DFT results

Task: estimate the CCSD(T)//ωB97X-D3(BJ) result for gaseous GaMe2(iPr) (name: isopropyldimethylgallium).
Answer: ionisation energy (vertical) 8.83 eV

Task: estimate the r2SCAN+rVV10 result for the removal of one surface atom as HfCl4(g) on reorganized form of the bare monoclinic HfO2 (001) facet after removal of 2.8 O/nm² and addition of 2 Cl in place of each (periodic surface cell, 1.05 nm² in area) (remark: not checked against measurements; a rebuilt layer, which a real surface needn't reach; an upper bound).
Answer: energy cost of removal at the easiest site found, with any ligands abstracted from the surface 5.00 eV

Q: What does ωB97X-D3(BJ) give for gaseous Mg(vinyl)2 (name: divinylmagnesium)?
A: The Hirshfeld charge on Mg is 0.69 e and the Hirshfeld charge on each vinyl ligand is -0.34 e.

Q: What does PBEsol give for the band of the bend of OH bonded to Si (the highest in wavenumber of 3 such; one mode per cell) at the reacting site before the step Hf-O-H* + ZrCl4 → Hf-O-ZrCl3* + HCl (earlier: HfCl4 binds at O-H and loses Cl as HCl, then H2O replaces the grafted group's Cl with OH, releasing HCl (three times)) on low-cristobalite SiO2(101) (single-silanol coverage: 4.9 nm⁻²) (computational cell 1.6 nm² in area) (remark: such values missed their lab check in r2SCAN+rVV10)?
A: The harmonic wavenumber is 1108 cm⁻¹.

Q: What does r2SCAN give for As on Ge's site next to interstitial H in rutile GeO2 [P42/mnm] (in its lowest form at each charge) (remark: the pair may not be bound; not checked against measurements)?
A: The lowest principal elastic dipole moment at charge +2 and E_F = E_v (positive sign: defect expands the lattice) is 1.9 eV, the intermediate principal double-force moment of the defect (elastic dipole, positive = expansive), charge +2, Fermi level at the top of the valence band is 2.9 eV and the highest principal component of the elastic dipole tensor, P_max (charge state +2, Fermi level at the valence band maximum, positive for expansion of the host) is 9.4 eV.

Task: estimate the r2SCAN ΔSCF result for fluorine at the oxygen position in rhombohedral perovskite LAO (charge +1, atom: O with 2 Al at 1.82 to 1.89 Å and 4 La at 2.53 to 2.88 Å, 3.8 Å from the defect) (remark: such values missed their lab check).
Answer: O 1s BE shift vs. pristine crystal 0.35 eV, initial-state component of the oxygen 1s XPS chemical shift, referenced to the defect-free host 0.26 eV and final-state relaxation contribution to the O 1s BE shift from the perfect-lattice value 0.09 eV

Task: estimate the ωB97M-V//ωB97X-D3(BJ) (ωB97X-V for some structures) result for the gas-phase reaction MoO2Br2 + Si(NH2)4 → MoO(NHSi(NH2)3)(OH)Br2 (second reactant: a molecular model of an amino group; surface modeled: silicon nitride) (remark: another of the model's groups binds in the highest saddle, which may lie too low).
Answer: quantum tunnelling correction factor at 100 °C from the Eckart model for the highest transition state 2.2, quantum tunnelling correction factor at 200 °C from the Eckart model for the highest transition state 1.6, quantum tunnelling correction factor at 300 °C from the Eckart model for the highest transition state 1.4 and quantum tunnelling correction factor at 400 °C from the Eckart model for the highest transition state 1.3

Q: What does r2SCAN+rVV10 give for Cu3/Rh(111) (lowest-energy isomer identified, without surface reaction) (remark: this method missed its lab check; the slab's magnetism may be an artefact; a cluster changed between flat and heaped in this method)?
A: The E_b = [n E_adatom/slab − E_cluster/slab − (n − 1) E_slab]/n is 0.29 eV, the adatom detachment energy (one atom, final state an isolated adatom) is 0.58 eV, the per-atom energy with the bulk metal as zero is 0.40 eV and the cohesive energy per atom of the adsorbed cluster, including its bonding to the surface, vs. free atoms (positive = bound) is 3.73 eV.

Task: estimate the PBEsol result for the band of the antisymmetric As-H stretch of AsH2 bonded to Si (one mode per cell) at the reacting site after the step AsH3(g) → AsH2* + H* (at the two atoms of one dimer (bare Si and bare Si)) on clean Si0.5Ge0.5(001)-2×1 (computational cell 2.5 nm² in area) (remark: not checked against measurements; the product may have lower forms; rough, from few k-points).
Answer: IR intensity per cell summed over both in-plane directions 64 km/mol

Task: estimate the optB88-vdW//rev-vdW-DF2 result for MoF6* on Zn-precovered Mo(110), 14.3 Zn nm⁻² (slab area 1.12 × 10⁻¹⁴ cm² per cell) (remark: the same calculation in rev-vdW-DF2 missed its lab check on clean surfaces).
Answer: adsorption energy E_ads (negative = bound) -1.82 eV and adsorption energy penalty vs. the clean surface (positive = weaker binding) 0.99 eV

Task: estimate the r2SCAN+rVV10 result for wurtzite AlN with Mg on 16.7% of the cation sites and Zr on 16.7% of the cation sites (stress-free, one quasi-random Al32Mg8Zr8N48 cell).
Answer: mass per unit volume 3.709 g/cm³, effective polar phonon frequency for E ⊥ c 600 cm⁻¹ and ω_eff,∥ of the polar phonons (∥ c) 489 cm⁻¹

Q: What does r2SCAN give for a Zn atom (neighbours O at 2.04, 2.12, 2.24 and 2.25 Å; H at 1.64 Å; nearest metal Ga at 2.92 Å; 1.64 Å from the defect) at interstitial H (charge -1; as H on metal; nearest metals Zn at 1.6 Å, Ga at 2.0 Å, Zn at 3.0 Å, Zn at 3.1 Å and In at 3.2 Å) in amorphous InGaZnO4 with a low mass density of 5.53 g cm⁻³ (remark: not checked against measurements; a learned potential made the glass; usually not the lowest form at this charge; without the cell's charged background, about 0.2 eV higher per unit of positive charge; with the core hole its sign may differ)?
A: The initial-state zinc 1s core-electron binding energy minus its mean value in the film without defects is 0.33 eV and the change in the atom's initial-state Zn 1s binding energy on introducing the defect is -0.07 eV.